Computed values

compound, symmetry, functional, shear modulus of elasticity [GPa], Young modulus [GPa]
Sc₄P₃Te, R3̄m, DFT-r2SCAN, 64, 156
Sr₇Cu₁₆NbO₂₄ (strontium copper niobium oxide), P1, r2SCAN+U, 28, 75
HfZr₂₃N₁₂ (hafnium zirconium nitride), Pmm2, DFT-r2SCAN, 79, 207
Zr₂Ta₃Ge₄ (zirconium tantalum germanide), P2₁/c, DFT-r2SCAN, 101, 253
CdGa₄As₄S, R3m, r2SCAN+rVV10, 40, 100
Zr7Ta8WC16, P-1, DFT-r2SCAN, 208, 504
BaAgSF, P4/nmm, r2SCAN+rVV10, 28, 74
L21 Co₂TiAl, -, DFT-r2SCAN, 122, 297
Na₁₂Co₄SiO₄(CO₃)₄(PO₄)₃, P1, r2SCAN+U, 22, 60
Ni₃Mo₂O₈(TeO₃), C2/m, r2SCAN+U, 53, 136
Pr₂IrSi₂ (praseodymium iridium silicide), C2/m, DFT-r2SCAN, 55, 137
HfCd₇In₁₆Ge₈As₃₂, I4̄2m, r2SCAN+rVV10, 26, 68
intermetallic Tl₄Bi, R3̄m, DFT-r2SCAN, 4, 11
Pt4Zn3Ga, I4/mmm, DFT-r2SCAN, 74, 197
Li₂Pb₅Cl₁₂ (lithium lead chloride), C2/m, r2SCAN+rVV10, 11, 30
CdZn₄Te₄S, Imm2, r2SCAN+rVV10, 24, 62
intermetallic YZrGa₃, Cmcm, DFT-r2SCAN, 40, 104
PdGe7Te16, I-4, r2SCAN+rVV10, 14, 35
Mg₅ZnN₄ (magnesium zinc nitride), Pmmn, DFT-r2SCAN, 67, 171
InSnO₂ (indium tin oxide), R3̄m, DFT-r2SCAN, 47, 125
4H-SrMnO3, P63/mmc, r2SCAN+U, 82, 205
intermetallic Fe₅GaAl₄, P4/mmm, DFT-r2SCAN, 81, 205
AgIn₃As₂Te₂, P4̄m2, r2SCAN+rVV10, 19, 50
SbB₃O₆, C2, DFT-r2SCAN, 40, 98
NbFe₆Ge₆ (niobium iron germanide), P6/mmm, DFT-r2SCAN, 92, 228
Tl₂Pt₂O₇ (thallium platinum oxide), Fd3̄m, DFT-r2SCAN, 93, 242
orthorhombic PdSn, -, DFT-r2SCAN, 40, 106
CaCeReH₆ (calcium cerium rhenium hydride), F4̄3m, DFT-r2SCAN, 43, 107
Y₂Zn₂Te (yttrium zinc telluride), P6̄m2, DFT-r2SCAN, 37, 95
stannite copper cadmium germanium sulfide, -, DFT-r2SCAN, 30, 79
spinel magnesium gallate, Fd3̄m, DFT-r2SCAN, 85, 222
Sr₂SnS₄ (strontium tin sulfide), Ama2, DFT-r2SCAN, 17, 45